Computed values

At the hybrid DFT (HSE06) level, the (N_O–B_Mg) defect complex in rock-salt MgO (charge -1, spin 1/2, about Cs symmetry, nucleus: B with 1 N at 1.42 Å, 1 O at 1.50 Å and 1 Mg at 2.38 Å, part of the defect and with the most spin) (remark: this charge is never the stable one; in a test radical the isotropic part was over 25% off the all-electron value) shows an isotropic ¹¹B hyperfine coupling constant of 771 MHz and a ¹¹B anisotropic hyperfine constant b (A∥ = a + 2b) of 33.6 MHz. According to PBEsol on HSE06 geometries, Cu on the B site in BN (No. 216) (charge +1, spin 3/2, about Td symmetry, nucleus: B with 4 N at 1.55 to 1.56 Å, 5.13 Å from the atom with the most spin, mean of 12 alike) has an isotropic ¹¹B hyperfine coupling constant of 0.06 MHz, a ¹¹B anisotropic hyperfine constant b (A∥ = a + 2b) of 0.31 MHz, a nuclear quadrupole coupling constant of ¹¹B of -0.07 MHz and a site spin magnetisation (Voronoi-cell integration) of 0.004 electrons. According to DD-PBE0 on HSE06 geometries, the (Be_Ga–B_Ga) defect complex in wurtzite GaN (P6_3mc) (charge 0, spin 1/2, about Cs symmetry, nucleus: B with 4 N at 1.60 to 1.67 Å, part of the defect, 1.6 Å from the atom with the most spin) has an isotropic ¹¹B hyperfine coupling constant of -20.8 MHz, a ¹¹B anisotropic hyperfine constant b (A∥ = a + 2b) of 2.61 MHz, a nuclear quadrupole coupling constant of ¹¹B of 0.29 MHz and a site spin magnetisation (Voronoi-cell integration) of -0.011 electrons. According to PBEsol on HSE06 geometries, the (B_Ga–As_Ga) defect complex in zinc-blende GaAs (charge +1, spin 1/2, about Cs symmetry, nucleus: B with 4 As at 2.13 to 2.16 Å, part of the defect, 2.13 Å from the atom with the most spin) has an isotropic ¹¹B hyperfine coupling constant of 6.32 MHz, a ¹¹B anisotropic hyperfine constant b (A∥ = a + 2b) of 1.21 MHz, a nuclear quadrupole coupling constant of ¹¹B of -0.12 MHz and a site spin magnetisation (Voronoi-cell integration) of 0.024 electrons. According to hybrid DFT (HSE06), B on C's site next to Cl on C's site in 4H-SiC (P63mc) (4H polytype, charge -1, spin 1/2, on the hexagonal site of C and the quasi-cubic site of C, about C1 symmetry, nucleus: B with 4 Si at 1.86 to 1.93 Å, part of the defect, 5.34 Å from the atom with the most spin) (remark: in a test radical the isotropic part was over 25% off the all-electron value) has an isotropic ¹¹B hyperfine coupling constant of 0.03 MHz and a ¹¹B anisotropic hyperfine constant b (A∥ = a + 2b) of 0.21 MHz. According to DD-PBE0 on HSE06 geometries, the (N_O–B_Si) defect complex in hafnon (HfSiO4) (charge +3, spin 1/2, about C1 symmetry, nucleus: B with 4 O at 1.41 to 1.62 Å, part of the defect, 2.82 Å from the atom with the most spin) has an isotropic ¹¹B hyperfine coupling constant of 0.47 MHz, a ¹¹B anisotropic hyperfine constant b (A∥ = a + 2b) of 0.96 MHz, a nuclear quadrupole coupling constant of ¹¹B of -2.02 MHz and a site spin magnetisation (Voronoi-cell integration) of 0.000 electrons. At the hybrid DFT (HSE06) level, the (N_O–B_Si) defect complex in sinoite (Si2N2O) (charge -1, spin 1/2, about C1 symmetry, nucleus: B with 4 N at 1.51 to 1.60 Å, part of the defect, 1.51 Å from the atom with the most spin) (remark: in a test radical the isotropic part was over 25% off the all-electron value) shows an isotropic ¹¹B hyperfine coupling constant of -23.1 MHz and a ¹¹B anisotropic hyperfine constant b (A∥ = a + 2b) of 3.02 MHz.